DFT results

- Ge(100)-(2×1) passivated with one F per dimer atom (two per dimer), etch step (*Ge)GeF3 + Br(g) → *Ge• + GeBrF3(g) (Br• breaking the last Ge-Ge back bond; once the site has reacted with 2 F2), 1.28 nm² surface cell: r2SCAN+rVV10 (remark: this method missed its lab check on barriers; a barrierless path may exist; any barrier to the etchant's arrival is left out; its electronic state is in doubt; other bonds change too; semilocal DFT tends to lower or remove radicals' barriers; the saddle covers only a later part of the step; the saddle covers only part of the step) barrier for the reverse step, starting from the adsorbed products 0.44 eV
- fluorinated anatase TiO2 (001) surface bearing 4.7 terminal F/nm², etch step *TiF + HCl(g) → *TiF-Cl + H (on 1 O) (HCl splitting its H-Cl bond), 1.28 nm² surface cell: rev-vdW-DF2//r2SCAN+rVV10 (remark: not checked against measurements; a higher saddle may lie on the way; the saddle covers only a later part of the step; the saddle covers only part of the step) transition-state energy relative to the final state, E_TS − E_FS 0.60 eV
- clean InAs (111)B substrate with the (2×2) surface structure, reaction PH3(g) → PH2* + H* (dissociative adsorption) at two atoms of one trimer (bare As and bare As), 1.92 nm² surface cell: rev-vdW-DF2//r2SCAN+rVV10 (remark: r2SCAN+rVV10 missed its lab check on barriers; other bonds change too) reverse barrier height E_b,rev 0.52 eV
- Si3≡Si• dangling bond near the Si2N2O/Si(001) interface, 1.0 Å into the Si from interface 2, total charge 0, reaction: Si• + H2O → Si-OH + H: r2SCAN+rVV10 (remark: one path at one site in one model; the bonds that change differ from those named; the released atom ends up bonded, not free; not checked against measurements) back-reaction barrier, E_b,rev 1.22 eV
- clean La2O3(0001) (hexagonal polymorph), etch step *OH + *OH → *O + H2O(g) (H2O forming from OH and a neighbouring OH; once the site has reacted with 2 HF), 1.20 nm² surface cell: r2SCAN+rVV10 (remark: not checked against measurements; a higher saddle may lie on the way; other bonds change too; the initial surface may have a lower form; the saddle covers only a later part of the step; the saddle covers only part of the step) ΔE‡_rev (adsorbed products → TS) 0.27 eV
- a Ga dangling bond (backed by three N) near the interface of HfO2 on GaN(0001), 0.7 Å into the GaN from interface 1, the Ga face, (0001), of GaN against HfO2, total charge 0, reaction: Ga• + NH3 → Ga-NH2 + H: RPBE (remark: one path at one site in one model; the released atom ends up bonded, not free; the products have a lower arrangement; the end differs between HSE06 and r2SCAN; not checked against measurements) back-reaction barrier, E_b,rev 0.37 eV
- a Si dangling bond (backed by three C) near the interface of nitrided SiO2 on the polar faces of 4H-SiC, 0.7 Å into the 4H-SiC from interface 1, the Si face, (0001), of 4H-SiC against nitrided SiO2, total charge 0, reaction: Si-F + H2O → Si-OH + HF: r2SCAN+rVV10 (remark: one path at one site in one model; an end point may not be fully relaxed; not checked against measurements) back-reaction barrier, E_b,rev 1.47 eV
- LaF3(0001), ligand transfer F* + MoO2Cl2 → Cl* + MoO2FCl, which hands Cl to a top La atom (originally bonded to 9 F), 1.33 nm² cell: RPBE//r2SCAN+rVV10 (remark: r2SCAN+rVV10 missed its lab check on barriers; a higher saddle may lie on the way; a lower path may exist; other bonds change too) barrier for the reverse step, starting from the adsorbed products 0.27 eV
- α-cristobalite SiO2(101) at a single-silanol coverage of 4.9 groups/nm², etch step (*NH)SiF3 + HCl(g) → *NH2 + SiClF3(g) (HCl breaking the last Si-N back bond), 1.63 nm² surface cell: HSE06-D3(BJ)//r2SCAN+rVV10 (remark: r2SCAN+rVV10 missed its lab check on barriers; a higher saddle may lie on the way; the reference surface relaxed to a lower form; the saddle covers only a later part of the step; the saddle covers only part of the step) ΔE‡_rev (adsorbed products → TS) 0.12 eV
- 4H-SiC(000-1), with one H on each top C atom, etch step (*Si)3CH + NF2(g) → (*Si)3C• + NHF2(g) (NF2• taking H), 0.98 nm² cell: rev-vdW-DF2//r2SCAN+rVV10 (remark: r2SCAN+rVV10 missed its lab check on barriers; on the hexagonally stacked one of this polytype's two terraces; semilocal DFT tends to lower or remove radicals' barriers; the product is barely a minimum) ΔE‡_rev (adsorbed products → TS) -0.02 eV
- bare In0.5Ga0.5As(110) surface, etch step *InCl2 + Cl2(g) → *InCl2-Cl + Cl (on 1 As and 1 In), where Cl is shared with In (Cl2 splitting its Cl-Cl bond; once the site has reacted with 2 Cl2), 1.46 nm² surface cell: rev-vdW-DF2//r2SCAN+rVV10 (remark: not checked against measurements; a barrierless path may exist; a lower path may exist; a surface atom is also pulled from its site; the alloy is an ordered stand-in; the reacting atom has left the lattice; the saddle may be that of another motion) transition-state energy relative to the final state, E_TS − E_FS 1.45 eV
- bare (111) surface of Cu2O, etch step *Cu + *OH + HBr(g) → *Cu-Br + H2O(g) (HBr turning OH into H2O; once the site has reacted with 1 HBr), 1.24 nm² surface cell: RPBE//r2SCAN+rVV10 (remark: not checked against measurements; a barrierless path may exist; a higher saddle may lie on the way; the saddle covers only a later part of the step; the saddle covers only part of the step; the surface is metastable, as it has a lower form) ΔE‡_rev (adsorbed products → TS) 1.35 eV